Computed values

Crystal	Space group	System	Method	Remark	Electron effective mass [m0]
In3Al2P3Sb2	Imm2	+0.5% uniaxial strain along [100]	DFT (r2SCAN)	-	0.11
SrBi2SnO6	R3	-0.8% biaxial strain in the (10-10) plane	DFT (r2SCAN)	-	0.98
GaAl₅SbAs₅	Pmm2	+3% [100]/[010] shear strain	r2SCAN+rVV10	doubtful	0.30
C₄H₈N₁₀O₈	P1̄	+3% biaxial strain parallel to (001)	r2SCAN+D3(BJ)	doubtful	6.36
Mg₃As₂ (magnesium arsenide)	C2/m	-	mBJ	-	0.36
K2CaH4	I4/mmm	-	TPSS	-	0.93
C₁₅H₃₀InN₃O₃S₃	P1̄	external pressure of 1.5 GPa	rVV10	doubtful	4.87
ordered NaIn₀.₅Ga₀.₅Te₂	I4̄2m	-	hybrid DFT (HSE06)	-	0.16
Pb3Sn2MgS6	C2/m	-	hybrid DFT (HSE06)	-	0.17
CdBAsO₅	P3₁21	-	mBJ	-	0.45
C4H12P10S8	P-1	-	PBEsol+D3(BJ)	-	1.12
ordered In₀.₄Ga₀.₂Al₀.₄N	I4̄m2	-	DFT (PBEsol)	-	0.15
C2N4O4S3	C2/c	-	r2SCAN+D3(BJ)	-	3.05
LaAlSiO₅	C2/c	-	LAK	doubtful	5.84
YCO	C2/m	-	DFT (PBEsol)	-	0.78
ordered InHf₀.₅Zr₀.₅F₅	Cm	-	LMBJ	doubtful	8.06
Si₄H₁₁NO₂Te	Pmn2₁	-	TPSS	-	1.30
Ga₂Al₂BAs₅	P1	P1 chemical order, 63% hetero-pairs	DFT (PBEsol)	doubtful: it relaxed to a cell whose proportions differ from the given one's by over 8%	0.31
SrZrO3	Pnma	-	DFT (r2SCAN)	-	0.70
ordered Mg₀.₅Hg₀.₅Se₀.₅Te₀.₅	Pmm2	lattice parameters set to CdHgSeTe values	DFT (PBEsol)	-	0.05
ordered Hg₀.₂Mg₀.₈Se₀.₄Te₀.₆	R3m	-	AM05	-	0.13
Sr₂SnS₃	C2/m	-	DFT (PBEsol)	doubtful	0.45
FeGaAl	I4mm	-	r2SCAN+rVV10	doubtful: the gap is so narrow that the bands may be inverted	2.09
Sc₂Se₂Te	Immm	-1% biaxial strain parallel to (001)	hybrid DFT (HSE06)	-	0.51